DFT results

HSE06@PBE gives zincblende gallium mononitride(110) surface (space group No. 216) (d_slab = 6.4 Å) an ionization energy of 6.65 eV. In the lab, GaN (P63mc) shows an ionisation energy of 7.5 eV (p-type; sum of electron affinity and band gap).
DFT-PBE gives the (010) surface of Ta2O5 (space group Pmmn) (6.6 Å film) an ionization energy of 5.61 eV.